compound, space group, case, theory, remark, result
zinc(II) oxide (100), I4/m, t_film = 8.2 Å, DFT (LDA), doubtful: it includes the strain energy of another functional's geometry, surface energy 0.81 J/m²
BiSn2Au, R-3m, -, PET-OMat-S (machine-learned potential), -, formation energy -0.07 eV per atom
Co4CaAs2, -, "(100) surface slab, ~14 Å thick, indexed on the ordered crystal's axes, outermost As replaced by Sb", DFT-HSE06, -, density of states within about 0.2 eV of the Fermi level 0.185 states/eV per atom; spin polarisation near the Fermi level 36.25 %; largest spin moment on one atom 1.953 μB
Zr2Co2Au, P4/mbm, "(100) surface, 6.9 Å film", DFT (LDA), -, density of states within about 0.2 eV of the Fermi level 0.927 states/eV per atom
CoLa2Si2, C2/m, -, DFT-r2SCAN, -, formation energy -0.63 eV per atom
Hf2NbPd9, P4/mmm, -, TM, -, density of states within about 0.4 eV of the Fermi level 0.758 states/eV per atom
Ga6InP3As4, R3m, -, DFT-HSE06, -, calculated widest gap near the Fermi level 1.502 eV; calculated gap between filled and empty levels 1.502 eV
Zn2CdS2Te (11-20), P3m1, t_film = 10.2 Å, DFT-r2SCAN, -, calculated band gap 1.77 eV
scandium tantalate (001), P21, t_film = 10.3 Å, DFT-r2SCAN, -, surface energy 1.94 J/m²
CuSrGe3, Fmm2, -, MACE-MPA-0 (machine-learned potential), -, volume 20.8 Å³ per atom
GaRhCaSr (11-20), R3m, t_film = 6.4 Å, DFT-PBEsol, -, work function 3.14 eV
PbSn6GeSi4, C222, -, DFT-PBEsol, doubtful: it relaxed to a cell whose proportions differ from the given one's by over 8%, volume 28.8 Å³ per atom
RuOsMg2O8, P2, -, SOGGA, -, calculated band gap 0.00 eV
AgBa2O6I, R-3, "neutral barium vacancy (V_{Ba}), 40-atom host supercell", PBEsol+D3(BJ), "doubtful: the moment doesn't fit the electron count, so bands are partly filled on this k-mesh", net spin moment of the cell 0.741 μB; largest spin moment on one atom 0.069 μB
NbZr2HfN4, P4/mmm, "substitutional bismuth on the zirconium site (Bi_{Zr}), 1 in every 8 substituted", r2SCAN+SOC, -, substitution energy 8.59 eV
K3HWOS4, Pmn21, "substitutional niobium on the tungsten site (Nb_{W}), 1 in every 4 substituted", DFT-PBEsol, doubtful: the smearing may have much effect on the result, net spin moment of the cell 0.941 μB; largest spin moment on one atom 0.166 μB